Computed values

Task: estimate the EAM (force field) result for orthorhombic Ta₂Co₃ [Fdd2] (remark: doubtful: it relaxed to a cell whose proportions differ from the given one's by over 8%).
Answer: B_0 175 GPa

Task: estimate the DFT (r2SCAN) result for the (11-20) surface of BaMnP2Se8 [P-3] (9.1 Å film).
Answer: E_vac − E_VBM 5.49 eV

Task: estimate the MS0 result for the (100) surface plane of tetragonal LaRh₂B₂N [I4/mmm] (3.9 Å thick film).
Answer: E_vac − E_VBM 3.96 eV

Q: What does SOGGA11 give for a chlorine dopant on a sulfur site in rhombohedral Zr₂PS₂ [R3̄m] (1 in every 14 substituted)?
A: The density of states N(E) averaged over approximately E_F ± 0.4 eV is 0.334 states/eV per atom.